ZrTiS2Se2 (Cm) was studied in optB86b-vdW (remark: doubtful: it includes the strain energy of another functional's geometry), where its formation energy per atom equals -1.41 eV per atom.

Within LDA, S4 Se2 Sn3 (C2/m, no. 12) is found to have a formation energy per atom of -0.43 eV per atom.

Within r²SCAN, Al4 Au3 Ga1 La2 (P-4m2, no. 115) is found to have a formation energy per atom of -0.80 eV per atom.

Within GGA-PBEsol, Mg5 Zn1 (P4/mmm, no. 123) is found to have a formation energy per atom of -0.01 eV per atom.

Cu4 Pd1 (C2/m, no. 12) was studied in mBEEF (remark: doubtful: it includes the strain energy of another functional's geometry), where its formation energy per atom equals -0.08 eV per atom.

Within r²SCAN, Cd1 Sb4 Sn2 Zn1 (I-4, no. 82) is found to have a formation energy per atom of -0.09 eV per atom.

Within PET-MAD-S 1.6 (machine-learned potential), Au1 Mg1 Pd1 Zn5 (C2/m, no. 12) is found to have a formation energy per atom of -0.29 eV per atom.

TiGe2 (P6222) was studied in PET-MAD-S 1.6 (machine-learned potential), where its formation energy per atom equals -0.38 eV per atom.

Cd4 Mg1 O5 (I-4, no. 82) was studied in SevenNet-l3i5 (machine-learned potential), where its formation energy per atom equals -1.32 eV per atom.

Ba5 Cd6 (P-6m2, no. 187) was studied in r²SCAN, where its formation energy per atom equals -0.31 eV per atom.

Ni2Pt2TiSi3 (P2) was studied in GGA-PBEsol, where its formation energy per atom equals -0.55 eV per atom.

Ag2 Ga1 Sn1 Sr1 (Imm2, no. 44) was studied in HSE (remark: doubtful: it includes the strain energy of another functional's geometry), where its formation energy per atom equals -0.34 eV per atom.

Mg2Hg4Se5S (P1) was studied in HSE, where its formation energy per atom equals -0.66 eV per atom.

TiVMo2Pd2 (Imma) was studied in r2SCAN+SOC, where its formation energy per atom equals -0.30 eV per atom.

SrAgBi (P63mc) was studied in GGA-PBEsol, where its formation energy per atom equals -0.63 eV per atom.

Au1 Ba1 Mg1 (P-62m, no. 189) was studied in HSE (remark: doubtful: it includes the strain energy of another functional's geometry), where its formation energy per atom equals -0.52 eV per atom.